| compound | space group | case | theory | remark | ¹⁷O isotropic hyperfine coupling constant [MHz] | anisotropic part b of the ¹⁷O hyperfine interaction (A∥ = a_iso + 2b) [MHz] | C_Q(¹⁷O) [MHz] | Voronoi atomic spin population ρ [electrons] |
|---|---|---|---|---|---|---|---|---|
| orthorhombic HfO2 | Pca2_1 | Ti at the Hf position neighboring Zr at the Hf position (Ti_{Hf}–Zr_{Hf}), charge -1, spin 1/2, about C1 symmetry, nucleus: O with 3 Hf at 2.09 to 2.20 Å and 1 Ti at 2.18 Å, 2.18 Å from the atom with the most spin | DD-PBE0 on HSE06 geometries | the electron may be partly the host's own | 1.76 | -2.09 | -1.54 | 0.013 |